Rb2CaThTe4 in P2/m | PBEsol (remark: without LO-TO splitting) | highest phonon wavenumber at q = 0 (without LO–TO splitting): 180 1/cm
V6Mo3MnCr2 in Cmmm | r²SCAN (remark: without LO-TO splitting) | highest phonon wavenumber at q = 0 (without LO–TO splitting): 338 1/cm
Al4NAs3 in Amm2 | GFN1-xTB (tight binding) (remark: doubtful: it relaxed to a cell whose proportions differ from the given one's by over 8%; without LO-TO splitting) | highest phonon wavenumber at q = 0 (without LO–TO splitting): 469 1/cm
LaMoN3 in Pmc21, +1.6% uniaxial strain along [010] | PBEsol (remark: without LO-TO splitting) | highest phonon wavenumber at q = 0 (without LO–TO splitting): 903 1/cm
Co2CrTe4 in P-42m | r2SCAN+rVV10 (remark: not the ground state; doubtful; without LO-TO splitting) | highest phonon wavenumber at q = 0 (without LO–TO splitting): 299 1/cm
LiIrO2 in P-3m1 | SevenNet-l3i5 (machine-learned potential) (remark: without LO-TO splitting) | highest phonon wavenumber at q = 0 (without LO–TO splitting): 528 1/cm
silicon ditelluride (SiTe2) in I-42d, uniaxial strain ε = -1.6% along [001] | r²SCAN (remark: without LO-TO splitting) | highest phonon wavenumber at q = 0 (without LO–TO splitting): 379 1/cm
BaMg2P2 in I4/mmm | r²SCAN (remark: without LO-TO splitting) | highest phonon wavenumber at q = 0 (without LO–TO splitting): 354 1/cm
SiGe2 in Pnnm | HSE06 (remark: without LO-TO splitting) | highest phonon wavenumber at q = 0 (without LO–TO splitting): 337 1/cm
AlHfBi in P4/nmm | PBEsol (remark: without LO-TO splitting) | highest phonon wavenumber at q = 0 (without LO–TO splitting): 266 1/cm
H5NBr2 in Imm2, under 4 GPa | rVV10 (remark: without LO-TO splitting) | highest phonon wavenumber at q = 0 (without LO–TO splitting): 3143 1/cm
TaMoNiPt in Pmmm | PBEsol (remark: without LO-TO splitting) | highest phonon wavenumber at q = 0 (without LO–TO splitting): 234 1/cm
MnBeZn2O4 in I-42m, uniaxial strain ε = -2.4% along [110] | CAM-B3LYP (remark: without LO-TO splitting) | highest phonon wavenumber at q = 0 (without LO–TO splitting): 672 1/cm
ZrAgGa2 in P4/mmm, under biaxial strain of -1.5% in the (001) plane | PBEsol (remark: without LO-TO splitting) | highest phonon wavenumber at q = 0 (without LO–TO splitting): 229 1/cm
MgHg2Cd2S5 in Imm2 | PBEsol (remark: without LO-TO splitting) | highest phonon wavenumber at q = 0 (without LO–TO splitting): 348 1/cm
LaNi3Cu2 in P6/mmm, +1.2% biaxial strain in the (0001) plane | PBEsol (remark: without LO-TO splitting) | highest phonon wavenumber at q = 0 (without LO–TO splitting): 301 1/cm
ordered Cd0.5Zn0.5PbBi2 in I-4 | LDA (remark: without LO-TO splitting) | highest phonon wavenumber at q = 0 (without LO–TO splitting): 169 1/cm
ZrTeS4 in C2/m | rVV10 (remark: without LO-TO splitting) | highest phonon wavenumber at q = 0 (without LO–TO splitting): 303 1/cm
SrPdAl3 in I4mm | PET-OMat-S (machine-learned potential) (remark: without LO-TO splitting) | highest phonon wavenumber at q = 0 (without LO–TO splitting): 289 1/cm
Rh2CuAl5 in Pm | PBEsol (remark: without LO-TO splitting) | highest phonon wavenumber at q = 0 (without LO–TO splitting): 460 1/cm
Cs2SrSnCl6 in Fm-3m | PBEsol (remark: without LO-TO splitting) | highest phonon wavenumber at q = 0 (without LO–TO splitting): 266 1/cm
MoPd4 in I4/m, under biaxial strain of +2% in the (001) plane | MEAM (force field) (remark: without LO-TO splitting) | highest phonon wavenumber at q = 0 (without LO–TO splitting): 214 1/cm
LuSbCl6 in C2 | MACE-MPA-0+D3(BJ) (machine-learned potential) (remark: without LO-TO splitting) | highest phonon wavenumber at q = 0 (without LO–TO splitting): 257 1/cm
YSeI in Pmmn, under biaxial strain of -1% in the (001) plane | rVV10 (remark: without LO-TO splitting) | highest phonon wavenumber at q = 0 (without LO–TO splitting): 205 1/cm